Calculations on ordered Cs₁.₅K₀.₅NaAs (C2/m, no. 12) with DFT (PBEsol) yield a ΔHf of -0.28 eV per atom.
Calculations on V₂NiF₁₂ (P1̄, no. 2) with r2SCAN+rVV10 yield a ΔHf of -2.84 eV per atom.
With hybrid DFT (HSE06), we obtain for ordered NaLiMg₀.₅Zn₀.₅Te₂ (Cm, no. 8) a ΔHf of -1.01 eV per atom.
With PET-OMat-S (machine-learned potential), we obtain for CrMo₂Nb₃C₄N₂ (C2/m, no. 12) (remark: not the ground state) a ΔHf of -0.26 eV per atom.
With vdW-DF-C09, we obtain for LiInSi2O6 (C2/c) (remark: doubtful: it includes the strain energy of another functional's geometry) a ΔHf of -2.48 eV per atom.
With DFT (r2SCAN), we obtain for GaAlBaB₂O₇ (R3, no. 146) a ΔHf of -2.83 eV per atom.
Calculations on InRuSc₂ (P4/mmm, no. 123) with AM05 (remark: doubtful: it includes the strain energy of another functional's geometry) yield a ΔHf of -0.59 eV per atom.
With r2SCAN+SOC, we obtain for PtBi2 (Pnnm) (remark: doubtful: it includes the strain energy of another functional's geometry) a ΔHf of -0.20 eV per atom.
Calculations on IrLi₂Cl₆ (R3̄, no. 148) with hybrid DFT (HSE06) (remark: doubtful: it includes the strain energy of another functional's geometry) yield a ΔHf of -1.17 eV per atom.
Calculations on GaZn₂CuSr (Imm2, no. 44) with hybrid DFT (HSE06) (remark: doubtful: it includes the strain energy of another functional's geometry) yield a ΔHf of -0.22 eV per atom.
Calculations on Hf6Ga2N (Fm-3m) with hybrid DFT (HSE06) (remark: doubtful: it includes the strain energy of another functional's geometry) yield a ΔHf of -0.60 eV per atom.
With DFT (PBEsol), we obtain for Ir₂Ba₂S₃O (Pm, no. 6) a ΔHf of -1.19 eV per atom.
With hybrid DFT (HSE06), we obtain for Al₄PtIr₃ (P4/mmm, no. 123) (remark: doubtful: it includes the strain energy of another functional's geometry) a ΔHf of -1.14 eV per atom.
Calculations on Ni₄Pt₇CoFe₂ (P4mm, no. 99) with SevenNet-l3i5 (machine-learned potential) yield a ΔHf of -0.11 eV per atom.
Calculations on Sn2TeSeO10 (C2) with hybrid DFT (HSE06) yield a ΔHf of -1.00 eV per atom.
With DFT (PBEsol), we obtain for ordered Si₄Sn₂.₅Ge₀.₅C (I4̄2m, no. 121) a ΔHf of 0.46 eV per atom.